Computed values

Crystal & System & Method & Remark & Ru 3d5/2 BE (vs. E$_{F}$, one-point calibration to experiment) [eV] & XPS chemical shift of Ru 3d5/2 from the substrate component [eV] & Ru 3d5/2 BE shift from the substrate line (initial-state part only) [eV] & Final-state contribution to the Ru 3d5/2 core-level shift relative to the substrate peak [eV] \\
\hline
adsorbate-free Ru (0001) facet & surface Ru atom (bonded to 9 Ru, and to Cl and Mo of the adsorbate; level with the adsorbate-free surface's top heavy atom; one of 2 alike) beside the adsorbed product of the step MoCl4* → MoCl3* + Cl* (earlier: MoCl5 dissociates at its bond to Cl), at a coverage of 0.99/nm² & r2SCAN ΔSCF on r2SCAN+rVV10 geometries & its lab check passed, but had no case like this; the product may have lower forms & 279.58 & -0.41 & -0.36 & -0.05 \\